First-principles data

* Cl at the Σ3 (111)[1-10] symmetric tilt grain boundary (coherent twin) in fcc Cu, 1.51 solute atoms per nm²: GGA-PBEsol (remark: the same calculation in r2SCAN missed its lab check; the solute's site lies off the boundary plane) energy change on moving the solute from its most stable bulk Cu site to the most stable segregation site (negative if bound) 0.00 eV